formula, symmetry, system, theory, density of states within about 0.4 eV of the Fermi energy [states/eV per atom], electron spin polarization in an energy window around EF [%], largest atomic spin magnetic moment [μB]
VSn2PtSe8, "P3m1, #156", -0.8% strain applied along the [0001] axis, r2SCAN+rVV10, 0.288, 67.96, 1.701